{"formula": "Heusler SnPd2Ti", "sg": "Fm-3m", "xc": "TM", "calculated band gap [eV]": 0.00}
{"formula": "(11-20)-oriented hexagonal Cu2Co surface", "sg": "P-6m2", "case": "3.7 Å film", "xc": "r²SCAN", "calculated band gap [eV]": 0.00}
{"formula": "(1 0 0)-oriented tetragonal CdNa2GeO4 surface", "sg": "I-4", "case": "12.8 Å film", "xc": "DFT-LDA", "remark": "doubtful: it includes the strain energy of another functional's geometry", "surface energy [J/m²]": 1.04}
{"formula": "Y3MnAl3Si2", "sg": "P-62m", "xc": "r²SCAN", "remark": "not the ground state; doubtful: it includes the strain energy of another functional's geometry", "energy of formation [eV per atom]": -0.66}